DFT results

Calculations on neutral H in an interstitial position in orthorhombic SnGaMg<sub>14</sub> (Amm2) (32-atom simulation cell) with HSE03 yield a density of states N(E) averaged over approximately E<sub>F</sub> ± 0.4 eV of 0.342 states/eV per atom.
With TM, we obtain for MgAgZn2 (I-4m2) a density of states N(E) averaged over approximately E<sub>F</sub> ± 0.4 eV of 0.251 states/eV per atom.
With SOGGA, we obtain for tetragonal Sn<sub>4</sub>CuTi (P4/mcc) a density of states N(E) averaged over approximately E<sub>F</sub> ± 0.4 eV of 0.647 states/eV per atom.
Calculations on Ir at the Ru position in rhombohedral Ga<sub>2</sub>ZnRuSc<sub>4</sub> (R-3m) (on 1 of 4 sublattice sites) with MS1 yield a density of states N(E) averaged over approximately E<sub>F</sub> ± 0.4 eV of 0.448 states/eV per atom.
Calculations on Hf3Al2 (P42/mnm) with LDA yield a density of states N(E) averaged over approximately E<sub>F</sub> ± 0.4 eV of 0.946 states/eV per atom.
With MS-B86bl, we obtain for tetragonal InIrCa<sub>2</sub>N (P4/mmm) a density of states N(E) averaged over approximately E<sub>F</sub> ± 0.4 eV of 0.436 states/eV per atom.
Calculations on Mo5Cr4 (I4/mmm) with HSE06 yield a density of states N(E) averaged over approximately E<sub>F</sub> ± 0.4 eV of 0.474 states/eV per atom.
With HSE06, we obtain for Si at the P position in orthorhombic Ag<sub>4</sub>CaP<sub>2</sub> (Cmmm) (dopant: Si, 12.5%) a density of states N(E) averaged over approximately E<sub>F</sub> ± 0.4 eV of 0.193 states/eV per atom.
With PBEsol, we obtain for a neutral missing Ni atom in orthorhombic PtNiAgO<sub>4</sub> (Imma) (28-atom simulation cell) a density of states N(E) averaged over approximately E<sub>F</sub> ± 0.4 eV of 0.439 states/eV per atom, a spin polarization near E<sub>F</sub> of -3.99 %, a net μ<sub>spin</sub> per cell of 3.182 Bohr magnetons and a maximum local spin moment of 0.884 Bohr magnetons.
Calculations on Y2Pt9Ag (P4/mmm) with rev-vdW-DF2 yield a density of states N(E) averaged over approximately E<sub>F</sub> ± 0.4 eV of 0.800 states/eV per atom.
With PBEsol, we obtain for a neutral missing C atom in tetragonal Co<sub>2</sub>FeScC (P4/mmm) (30-atom simulation cell) a density of states N(E) averaged over approximately E<sub>F</sub> ± 0.4 eV of 0.923 states/eV per atom, a spin polarization near E<sub>F</sub> of -37.43 %, a net μ<sub>spin</sub> per cell of 9.148 Bohr magnetons and a maximum local spin moment of 1.264 Bohr magnetons.
With HSE06, we obtain for Br at the S position (site 1 of 3) in monoclinic PdTi<sub>4</sub>S<sub>8</sub> (C2/m) (on 1 of 16 sublattice sites) a density of states N(E) averaged over approximately E<sub>F</sub> ± 0.4 eV of 0.280 states/eV per atom.
Calculations on P substituting for O (next to 1 Ru) in layered perovskite Sr2RuO4 (I4/mmm) (1 in 20) with LDA yield a density of states N(E) averaged over approximately E<sub>F</sub> ± 0.4 eV of 0.584 states/eV per atom.
With HSE06, we obtain for Te at the Se position in cubic Bi<sub>2</sub>Ni<sub>3</sub>Se<sub>2</sub> (I2<sub>1</sub>3) (on 1 of 8 sublattice sites) a density of states N(E) averaged over approximately E<sub>F</sub> ± 0.4 eV of 0.239 states/eV per atom.
With HSE06, we obtain for Ga at the Au position (12-fold site) in tetragonal Au<sub>5</sub>SiSb (P4/mmm) (on 1 of 20 sublattice sites) a density of states N(E) averaged over approximately E<sub>F</sub> ± 0.4 eV of 0.252 states/eV per atom.
With r²SCAN+SOC, we obtain for SrCuZn3 (C2/c) a density of states N(E) averaged over approximately E<sub>F</sub> ± 0.4 eV of 0.488 states/eV per atom.
With PBEsol, we obtain for Ru substituting for Rh in La6RhCo (R-3) (1 in 4) a density of states N(E) averaged over approximately E<sub>F</sub> ± 0.4 eV of 1.168 states/eV per atom.
Calculations on Pd at the Ir position (site 3 of 3) in monoclinic Ir<sub>3</sub>Ru<sub>3</sub>W<sub>2</sub> (Pm) (on 1 of 12 sublattice sites) with HSE06 yield a density of states N(E) averaged over approximately E<sub>F</sub> ± 0.4 eV of 0.316 states/eV per atom.
With r2SCAN, we obtain for As at the S position (next to 3 Cr and 1 Ni) in tetragonal GaNiCr<sub>4</sub>S<sub>8</sub> (I-4m2) (on 1 of 16 sublattice sites) (remark: doubtful) a density of states N(E) averaged over approximately E<sub>F</sub> ± 0.4 eV of 0.259 states/eV per atom, a spin polarization near E<sub>F</sub> of 76.47 %, a net μ<sub>spin</sub> per cell of 20.85 Bohr magnetons and a maximum local spin moment of 3.005 Bohr magnetons.
Calculations on V3Co (Pm-3n) with BEEF-vdW (remark: doubtful: the average over energy may be far from the value at the Fermi level itself, and can even change the other way) yield a density of states N(E) averaged over approximately E<sub>F</sub> ± 0.4 eV of 1.120 states/eV per atom.
Calculations on Gd at the Nb position in L12 Ru<sub>3</sub>Nb (on 1 of 8 sublattice sites) with HISS yield a density of states N(E) averaged over approximately E<sub>F</sub> ± 0.4 eV of 0.609 states/eV per atom, a spin polarization near E<sub>F</sub> of 4.23 %, a net μ<sub>spin</sub> per cell of 1.801 Bohr magnetons and a maximum local spin moment of 7.100 Bohr magnetons.
Calculations on Zn at the Nb position in WC-type niobium mononitride (P-6m2) (dopant: Zn, 5.56%) with HSE06 yield a density of states N(E) averaged over approximately E<sub>F</sub> ± 0.4 eV of 0.151 states/eV per atom.
Calculations on tetragonal NiIr<sub>2</sub> (I4/mmm) with PBEsol yield a density of states N(E) averaged over approximately E<sub>F</sub> ± 0.4 eV of 1.277 states/eV per atom.
With rev-vdW-DF2, we obtain for PdCu4 (C2/m) a density of states N(E) averaged over approximately E<sub>F</sub> ± 0.4 eV of 0.316 states/eV per atom.